First-principles data

formula & space group & functional & remark & enthalpy of formation [eV atom⁻¹] \\
\hline
MgHgS2 & P3m1 & MS-PBEl & - & -0.8 \\
ordered Mg0.25Cd0.25Zn0.5S0.75Se0.25 & Cm, No. 8 & LDA & - & -0.9 \\
LiInZrSe3 & P2_1/m, No. 11 & HSE06 & - & -1.2 \\
LaScNb2O8 & I-4 & GGA-PBEsol & - & -3.1 \\
Sc4Au3In & R-3m, No. 166 & LDA & doubtful: it includes the strain energy of another functional's geometry & -0.8 \\
BeCdZn4S2TeSe3 & P1, No. 1 & r2SCAN+D3(BJ) & doubtful: it includes the strain energy of another functional's geometry & -0.8 \\
TaVO5 & P-1, No. 2 & HSE06 & - & -2.6 \\
ordered GaP0.8Sb0.2 & R3m, No. 160 & r²SCAN & - & -0.4 \\